Calculated properties

TiFeSi (P-62m) | DFT-r2SCAN | B_0: 159 GPa
K4Re2OCl10 (I4/mmm) | DFT-r2SCAN | B_0: 16 GPa
CrHf2CN2 (P-3m1) | DFT-r2SCAN | B_0: 257 GPa
YbMnB4 (P6/mmm) | DFT-r2SCAN | B_0: 174 GPa